Simulation summary

β-Ga2O3 [C2/m], C on O's site next to Fe on Ga's site, charge +1, spin 2, on the Ga site with 6 O at a mean 2.00 Å and the O site with 3 Ga at a mean 1.87 Å, about Cs symmetry, nucleus: Ga with 4 O at 1.83 to 1.86 Å, 3.35 Å from the atom with the most spin, mean of 2 alike by r2SCAN on HSE06 geometries (remark: may be spin-contaminated; the isotropic part lacks core polarization; in a test radical the isotropic part was over 25% off the all-electron value) -> isotropic ⁶⁹Ga hyperfine coupling a 10.6 MHz, axial ⁶⁹Ga hyperfine coupling b (A∥ = a + 2b) 1.02 MHz